At the r2SCAN level, a (100) slab of Hf5In2 in C2/m, monoclinic (12.6-Å-thick slab) shows a work function of 3.73 eV.
At the r2SCAN level, the (100) surface of CeCu2Si2 in I4/mmm (8.1 Å film) shows a work function of 3.91 eV.
According to HSE06, a (11-20) slab of Ir2Cu3Al3 in P3m1, trigonal (10.4-Å-thick slab) has a work function of 4.65 eV.
According to HSE06, a (100) slab of Ba2Au in I4/mcm, tetragonal (11.8-Å-thick slab) has a work function of 2.27 eV.
At the PBEsol level, a (11-20) slab of InBSb2 in P3m1, trigonal (6.1-Å-thick slab) (remark: doubtful) shows a work function of 3.92 eV.
At the r2SCAN level, a (010) slab of MnFe2Ni3 in Amm2, orthorhombic (3.4-Å-thick slab) shows a work function of 4.30 eV.
According to rev-vdW-DF2, the (010) surface of BaSn5Te6 in C2/m (6.8 Å film) has a work function of 4.72 eV.
At the r2SCAN level, a (11-20) slab of Ca3Zn2Ga in P-3m1, trigonal (7.7-Å-thick slab) shows a work function of 3.28 eV.
At the HSE06 level, a thin (001)-oriented layer of TaMo (roughly 11 Å in thickness, a {110} face of the cubic parent, outermost tantalum substituted with niobium) shows a work function of 4.74 eV.
At the HSE06 level, a (110) slab of TaAu2Cu in P4/mmm, tetragonal (8.2-Å-thick slab) shows a work function of 4.56 eV.
According to mBEEF, a (010) slab of LaNi2Zn5 in Immm, orthorhombic (10.8-Å-thick slab) has a work function of 3.88 eV.
According to optPBE-vdW, a 2D form of MnV2S6 in C2/m, monoclinic (number of layers: 1) (remark: doubtful) has a work function of 5.77 eV.
According to r2SCAN, the (001) surface of Hf4TiC2N3 in Immm (7.9 Å film) has a work function of 3.50 eV.
At the HSE06 level, a (110) slab of CoNi5Cu4 in P4/mmm, tetragonal (7.0-Å-thick slab) (remark: doubtful: the cells may be in different spin or electronic states, so their differences needn't come from the stated change) shows a work function of 4.20 eV.
According to PBEsol, a (0001) slab of Mn3Co in P63/mmc, hexagonal (5.8-Å-thick slab) (remark: doubtful) has a work function of 5.13 eV.
At the r2SCAN level, a (010) slab of NaO3 in Imm2, orthorhombic (13.5-Å-thick slab) shows a work function of 5.53 eV.